crystal	theory	remark	result
cyclo[CH2CH2CH2CH2CH2] adsorbate on the Al-terminated (110) surface of Al3Ti	rev-vdW-DF2	-	ΔZPE of adsorption 0 eV; sum of net atomic Bader charges over the adsorbate -0.09 e; work function change upon adsorption at one adsorbate per 1.4 nm² -0.12 eV; top harmonic vibrational frequency of the adsorbed species 2994 cm-1
SiCl3I on Si-terminated Mo3Si(110)	rev-vdW-DF2	an adsorbed state has a lower form, perhaps behind a barrier	ΔZPE of adsorption 0.01 eV; sum of net atomic Bader charges over the adsorbate -0.03 e; work function change upon adsorption at one adsorbate per 1.35 nm² -0.31 eV; top harmonic vibrational frequency of the adsorbed species 571 cm-1